Calculations on Cd substituting for Tl in KTlI2 [R-3m] (1 in 7) with MS-PBEl yield a computed widest band gap in the vicinity of the Fermi level of 1.530 eV and a computed HOMO-LUMO gap of 0.613 eV.